We ran PBEsol on r2SCAN+rVV10 geometries on a freestanding ($\bar{1}$11)-oriented monoclinic Hf$_{0.5}$Zr$_{0.5}$O$_{2}$ (P21/c) thin film with a thickness of 8 cation layers (clean surfaces, Hf and Zr occupying alternate lattice planes) (remark: not checked against measurements) and found that its specific surface energy (mean of both faces) is 1.12 J/m², its energy difference E − E$_{m}$ (m: bulk monoclinic P21/c phase) is 193.0 meV per cation and its absolute vacuum-level difference between the two surfaces is 0.02 eV.